DFT results

Task: estimate the PET-MAD-S 1.6 (machine-learned potential) result for Ag2CuIn (I4/mmm).
Answer: formation energy 0.0 eV/atom

Task: estimate the PBEsol result for Ag3Mo2Pt3 (Amm2).
Answer: bulk modulus 205 GPa

Task: estimate the r2SCAN result for Co2NbPt (Fm-3m).
Answer: lowest optical phonon at the zone centre (negative if imaginary) 151.8 cm⁻¹

Task: estimate the PBEsol result for CN5Ti2V4 (P3m1).
Answer: density of states within about 0.4 eV of the Fermi level 0.504 states/eV per atom, spin polarisation near the Fermi level 1.73 % and largest spin moment on one atom 0.400 μB

Task: estimate the PBEsol result for BiK2Na (P63/mmc) (-3% (0001) biaxial strain, out-of-plane dimension fixed) (remark: without LO-TO splitting).
Answer: highest zone-center phonon 166 cm-1

As measured, LaGa2 (P6/mmm) has a = 4.32, c = 4.416 Å (AlB2 type).
Task: estimate the r2SCAN result for LaGa2 (P6/mmm).
Answer: lattice constant a 4.294 Å, lattice constant c 4.495 Å, density 6.441 g/cm³ and mean distance to the nearest neighbour 2.768 Å

Task: estimate the r2SCAN result for NbPRu (F-43m).
Answer: density 7.580 g/cm³, mean distance to the nearest neighbour 2.520 Å, lattice constant a 5.820 Å and mean distance from the P site to its 4 nearest neighbours 2.520 Å

Task: estimate the r2SCAN result for La3Sb2Te (P-3m1).
Answer: elastic constant C33 80.38 GPa, elastic constant C44 46.27 GPa, Poisson's ratio (Hill average) 0.262, longitudinal speed of sound in a polycrystal 3.958 km/s, transverse speed of sound in a polycrystal 2.248 km/s and elastic Debye temperature 227.4 K